Computed values

Q: What does ωB97X-D3(BJ) give for gaseous Ru(C4H6)(CO) (name: (butadiene)(carbonyl)ruthenium)?
A: The length of the shortest bond between central Ru and ligand C is 1.870 angstrom, the longest Ru–C distance from the central atom to a ligand is 2.162 angstrom and the C-Ru-C4H6 angle is 124 degrees.